With r2SCAN+U, we obtain for KV2O4 (space group Pmmn) (remark: the magnetic order is undecided) a magnetic moment of 0.43 μB/atom.
With r²SCAN, we obtain for EuCuBeSi2 (space group I-4m2) a magnetic moment of 1.35 μB/atom.
With r²SCAN, we obtain for DyRh4Tl3 (space group Im-3m) (remark: 4f moments left out; the magnetic order is undecided) a magnetic moment of 0.06 μB/atom.
Calculations on Y6WO12 (space group R-3) with r²SCAN yield a magnetic moment of 0.00 μB/atom.